When the reaction Rh(acac)(cod)* → Rh(acac)* + cod* on Rh(111) precovered with 5.1 H per nm² (1.57 nm² cell, acac: acetylacetonate, cod: 1,5-cyclooctadiene) is calculated with harmonic transition-state theory on optB88-vdW//rev-vdW-DF2 (remark: the same calculation in rev-vdW-DF2 missed its lab check on clean surfaces' barriers; any barrier to entering the layer is left out; only an estimate, as no saddle converged; may be too fast, as any rise to the separated fragments isn't counted), the log10(reaction probability per collision from the gas) at 300 °C, site blocking by the layer ignored is 0.0. When the dissociation of adsorbed MoF$_5$ into adsorbed MoF$_4$ and F on C$_2$H$_5$-precovered Mo(110) (3.6 C$_2$H$_5$ per nm²) (1.12 nm² cell) is calculated with harmonic transition-state theory on r2SCAN+rVV10//rev-vdW-DF2 (remark: the same calculation in rev-vdW-DF2 missed its lab check on clean surfaces' barriers; may be too fast, as any rise to the separated fragments isn't counted), the log10(reaction probability per collision from the gas) at 300 °C, site blocking by the layer ignored is 0.0. When the reaction Ru(dmbd)(CO)$_3$* → Ru(CO)$_3$* + dmbd* on Ru(10$\bar{1}$5) precovered with 5.9 NH per nm² (1.69 nm² cell, dmbd: 2,3-dimethylbutadiene) is calculated with harmonic transition-state theory on RPBE//rev-vdW-DF2 (remark: the layer rearranges into a higher form than its reference, and a lower one may exist; the search may have missed a lower arrangement of the layer; may be too fast, as any rise to the separated fragments isn't counted), the log10(reaction probability per collision from the gas) at 300 °C, site blocking by the layer ignored is -8.9. We ran harmonic transition-state theory on rev-vdW-DF2 on the reaction (CH3)2NNH2* → CH3N(CH2)NH2* + H* on Ir(111) precovered with 1.9 (MeCp) per nm² (1.61 nm² cell) (remark: this method missed its lab check on clean surfaces' barriers; any barrier to entering the layer is left out; may be too fast, as any rise to the separated fragments isn't counted) and found that its log10(reaction probability per collision from the gas) at 300 °C, site blocking by the layer ignored is -0.3.